First-principles data

the hcp Ru(0001) / CrB-type ZrAl(001) junction, listed from the bottom up, matched at 8:3 surface cells, strained by up to 2.8%, each crystal's close-packed rows turned from the last one's by 9° by r2SCAN (remark: this method missed its lab check; an idealized interface) -> work of adhesion between bottom Ru and top ZrAl 4.33 J/m²